crystal  symmetry  system  theory  electron work function [eV]
copper (Cu)  -  (110) film, about 9 Å thick  r²SCAN  4.35
Mg2PtSi  P63/mmc  (10-10) surface, 3.7 Å film  LDA  3.51
CoPdSi2  P21, no. 4  (001) facet, 13.8 Å film  GGA-PBE  4.83
Zr2PtNi  P21/m, no. 11  (010) facet, 8.4 Å film  GGA-PBE  3.94
LaNi2P2  I4/mmm, no. 139  (100) facet, 8.0 Å film  GGA-PBE  3.88
LuLa  -  (11-20) film, about 11 Å thick, with Sc for the outermost La  GGA-PBEsol  3.27
Hf2Ta3  C2/m, no. 12  (100) facet, 13.8 Å film  rev-vdW-DF2  3.54
ZrCu2Cd  Fm-3m  (110) surface, 4.5 Å film  PW91  4.14